r2SCAN+rVV10 run on BiMnSe3 [P21/m] finished: states at the Fermi level per eV per atom of its element (Bi 6s) = 0.030, states at the Fermi level per eV per atom of its element (Bi 6p) = 0.074, states at the Fermi level per eV per atom of its element (Mn 3d) = 0.36, states at the Fermi level per eV per atom of its element (Se 4p) = 0.38
r²SCAN run on Mg3Rh4W [P4/mmm] finished: formation energy = -0.38 eV per atom
r²SCAN run on hexagonal perovskite Ba3O9Ru2Tm finished: mean Bader charge (Ba) = 1.61 e, mean Bader charge (Tm) = 2.16 e, mean Bader charge (Ru) = 1.94 e, mean Bader charge (O) = -1.21 e
r²SCAN run on Ca2GeS3 [Immm] finished: elastic constant (C11) = 115 GPa, elastic constant (C12) = 22.3 GPa, elastic constant (C13) = 50.4 GPa, elastic constant (C22) = 147 GPa, elastic constant (C23) = 22.8 GPa, elastic constant (C33) = 117 GPa
r2SCAN + SOC run on C18H28N2O9 [C2] finished: valence spin splitting = 0.00 meV, conduction spin splitting = 0.00 meV
r²SCAN run on K6NpO6 [R-3], 237Np Mössbauer spectrum finished: isomer shift against NpAl2 (Np) = -59 mm/s
r²SCAN run on RuTcZr2 [Fm-3m] finished: formation energy = -0.59 eV per atom
r²SCAN run on Au4In7Mg3 [C2/m] finished: plasma frequency = 5.82 eV, rms Fermi velocity = 9.30 ×10⁵ m/s, resistivity times mean free path = 14.3 ×10⁻¹⁶ Ω m², lowest plasma frequency = 5.32 eV, highest plasma frequency = 6.17 eV, resistivity times mean free path along best axis = 13.1 ×10⁻¹⁶ Ω m²
r²SCAN run on Ca2NiZn2 [Ibam] finished: quadrupole coupling size (Ni) = 13.2 MHz, highest NQR line (Ni) = 6.61 MHz, field gradient Vzz (Zn) = 6.56 ×10²¹ V/m², field gradient's asymmetry (Zn) = 0.70, quadrupole coupling size (Zn) = 19.4 MHz, highest NQR line (Zn) = 5.38 MHz
r²SCAN run on BaSrMg2 [Fm-3m] finished: shear modulus = 11.6 GPa, Young's modulus = 28.8 GPa, Poisson ratio = 0.24, density = 2.88 g/cm³, hydrostatic bulk modulus = 18.6 GPa, universal anisotropy index = 1.7
r2SCAN+U run on pyrochlore Lu2O7V2 finished: bulk modulus = 219 GPa
r2SCAN+rVV10 run on CeCl2Se2Tl2 [I4/mmm] finished: hole mass (in the ab plane) = 0.32 m_e
r²SCAN run on Zr2AuIn [I4/mmm] finished: formation energy = -0.47 eV per atom
r2SCAN+U run on ludwigite-type B2Ni5O10Sn [Pnma] finished: hole mass (along b) = 2.8 m_e, hole mass (along c) = 2.9 m_e, hole mass (along a) = 18 m_e
r2SCAN+U run on MnO6TiV2 [P1] finished: magnetisation = 0.11 T
r²SCAN run on Na2AsS2 [C2/m] finished: interband ε2 (3 eV) = 1.0, interband ε2 (5 eV) = 4.1
r²SCAN run on BaCu2P2S6 [P-1] finished: mean Bader charge (Ba) = 1.57 e, mean Bader charge (Cu) = 0.55 e, mean Bader charge (P) = 1.26 e, mean Bader charge (S) = -0.86 e
r²SCAN run on As2GeO4 [P2_1/c] finished: mean Bader charge (Ge) = 1.38 e, mean Bader charge (As) = 1.80 e, mean Bader charge (O) = -1.24 e
r²SCAN run on PtSi2Y [Immm] finished: formation energy = -1.05 eV per atom
r²SCAN run on In3Pd4Zr [P4/mmm] finished: electrons per atom (filled shells, Zr 4d) = 2.8, band centre from the Fermi level (filled shells, Zr 4d) = -2.81 eV, electrons per atom (filled shells, Pd 4d) = 9.3, band centre from the Fermi level (filled shells, Pd 4d) = -3.44 eV, electrons per atom (filled shells, In 5s) = 1.0, band centre from the Fermi level (filled shells, In 5s) = -6.49 eV
r²SCAN run on ordered In0.5Ga0.5 [Pmmn] finished: width of hyperbolic range = 0.00 eV, mean interband ε2 from 800 to 2500 nm = 63
r²SCAN run on AgCa2Ga2 [P4/mbm] finished: mean Bader basin volume (Ca) = 15.1 Å³, mean Bader basin volume (Ag) = 30.8 Å³, mean Bader basin volume (Ga) = 28.1 Å³
r2SCAN+U run on Br5Pu2Rb [I4/mcm] finished: volume = 32.5 Å³ per atom
r²SCAN run on GaSZr [P4/nmm] finished: unscreened plasma energy of free electrons = 4.58 eV, least unscreened plasma energy over polarisations = 1.17 eV, lowest plasmon = 19.02 eV, sunlight absorbed by an opaque piece = 50 %, daylight through a 10 nm film = 38 %, width of hyperbolic range = 0.83 eV
r²SCAN run on CsCu3Dy2S5 [Cmcm] finished: mean electron effective mass = 0.73 electron masses
GW (G0W0 from r2SCAN) run on BO2TeY [Cmc2_1] finished: theoretical least direct gap = 3.56 eV, quasiparticle weight at valence top = 0.79, quasiparticle weight at conduction bottom = 0.79, theoretical band gap with spin-orbit coupling = 2.87 eV, theoretical least direct gap with spin-orbit coupling = 3.49 eV
r²SCAN run on F2H3K5 [C2/m] finished: energy above hull = 6 meV/atom, cohesive energy = 2.64 eV/atom, density = 1.90 g/cm³
r2SCAN+rVV10 run on Bi8Ca4Ni3 [P-4m2] finished: electrons per atom (filled shells, Ni 3d) = 9.0, band centre from the Fermi level (filled shells, Ni 3d) = -1.74 eV, electrons per atom (filled shells, Bi 6s) = 1.8, band centre from the Fermi level (filled shells, Bi 6s) = -10.95 eV, electrons per atom (filled shells, Bi 6p) = 3.8, band centre from the Fermi level (filled shells, Bi 6p) = -2.57 eV
r²SCAN run on Ti3MoPd [Cmcm] finished: electrons per atom (filled shells, Ti 3d) = 2.8, band centre from the Fermi level (filled shells, Ti 3d) = -1.44 eV, electrons per atom (filled shells, Mo 4d) = 5.7, band centre from the Fermi level (filled shells, Mo 4d) = -1.59 eV, electrons per atom (filled shells, Pd 4d) = 9.1, band centre from the Fermi level (filled shells, Pd 4d) = -4.27 eV
r²SCAN run on SrPdAl [Pbcm] finished: reflectance (450 nm) = 55 %, reflectance (550 nm) = 60 %, reflectance (633 nm) = 60 %, reflectance (650 nm) = 60 %
HSE run on Rb2GaB5O10·4H2O [C2221] finished: theoretical least direct gap = 6.88 eV, theoretical band gap with spin-orbit coupling = 6.88 eV
r²SCAN run on Ba2PtSn6 [P-3m1] finished: unscreened plasma energy of free electrons = 3.84 eV, least unscreened plasma energy over polarisations = 3.46 eV, lowest plasmon = 11.54 eV, plasmonic quality −ε1/ε2 at 633 nm = 0.09, sunlight absorbed by an opaque piece = 41 %, daylight through a 10 nm film = 25 %